Task: estimate the r2SCAN result for KLa2OsO6 in P21/c.
Answer: effective electron mass in the c direction 2.7 m₀ and effective electron mass in the b direction 4.3 m₀